Cu3InO6 (Cmmm) by DFT-PBEsol -> unit-cell parameter a 6.816 Å, b-axis length 9.602 Å, c-axis lattice parameter 3.173 Å, volumetric mass density 6.420 g/cm^3, average nearest-neighbor distance 1.899 Å
Cd1 Mo1 Ta2 (P4/mmm, #123) by DFT-PBEsol -> elastic stiffness coefficient c44 95.46 GPa, Poisson's ratio (Voigt–Reuss–Hill average) 0.310, longitudinal wave speed c_L in a polycrystal 4.558 km s⁻¹, speed of sound (shear waves, polycrystal) 2.391 km s⁻¹, Debye temperature derived from elastic moduli 306.4 K
barium hexafluorotitanate (BaTiF6) (R-3m, #166) by SOGGA (remark: doubtful: it includes the strain energy of another functional's geometry) -> E_form -3.64 eV atom⁻¹
Mg5VO6 (C2/m) by LAK (remark: doubtful: it includes the strain energy of another functional's geometry) -> E_form -2.90 eV atom⁻¹